## Al₃In₄P₆Sb (P1), point defect Ge_P (site 1 of 6), 1 in 12
PBEsol results
ΔE_sub: 1.62 eV

## TiV5 (C2/m), (110) surface, 14.5 Å film
r2SCAN+rVV10 results
work function: 3.94 eV

## magnesium cadmium zinc sulfide (Mg₂Cd₃Zn₃S₈) (Pm), neutral point defect Vac_Cd (site 2 of 3), 32-atom cell, from the pure elements
LDA results
remark: doubtful: it includes the strain energy of another functional's geometry
formation energy E_f: 4.16 eV

## intermetallic Nb₂RhCo(1 1 0) slab (P4/mmm), 7.9 Å film
LDA results
remark: doubtful: it includes the strain energy of another functional's geometry
surface energy γ: 2.81 J m-2

## indium rhodium bromide (InRhBr₆) (C2), sheet, 1 layer
TASK results
hole eff. mass (directional harmonic avg.): 4.065 mₑ

## intermetallic ScAuAg(1 1 0) slab (I4mm), 9.9 Å film
r2SCAN+SOC results
remark: doubtful: it includes the strain energy of another functional's geometry
surface energy γ: 1.23 J m-2

## iron zinc tin oxide (FeZnSn₂O₆) (R3), neutral point defect Vac_O (site 1 of 2), 40-atom cell
PBEsol results
mean density of states in a window of roughly ±0.4 eV centred on E_F: 0.360 states/eV per atom
degree of spin polarisation around E_F: -88.52 %
total spin magnetic moment of the cell: 16.15 Bohr magnetons
largest atomic spin magnetic moment: 3.508 Bohr magnetons

## B5SbAs4 (R3m), (11-20) surface, 3.4 Å film
r2SCAN results
E_vac − E_CBM: 4.08 eV